Computed values

1. MnGeS4 in C2/m, no. 12: HSE06 hybrid DFT (remark: doubtful: it includes the strain energy of another functional's geometry) formation energy per atom -0.39 eV per atom
2. GdP5 in P2_1/m, no. 11, (0 0 1) surface, 5.2 Å thin film: r2SCAN meta-GGA (remark: doubtful: the cells may differ in a second way, such as a distortion that only some of them made, so their differences needn't come from the stated change) surface formation energy 0.97 J m-2
3. SnCa2O4 in Pbam, no. 55, (1 0 0) surface, 11.5 Å thin film: rigid-ion Morse (force field) surface formation energy 1.69 J m-2
4. AlZnMg3 in C2/m, no. 12, (1 0 0) surface, 10.4 Å thin film: OFR2 calculated electronic band gap 0.00 eV